Computed values

Hf₂V₃Re (P6₃/mmc) | r²SCAN | shear modulus 46 GPa
Ca2CoAlCr2O8 (P21/c) | r²SCAN | shear modulus 121 GPa | Young's modulus 301 GPa
Cs₄Rb₂MgV₂O₈Te (P-3m1) | r²SCAN | shear modulus 12 GPa | Young's modulus 30 GPa
CoPt2Cu (P4/mmm) | r²SCAN | shear modulus 91 GPa | Young's modulus 239 GPa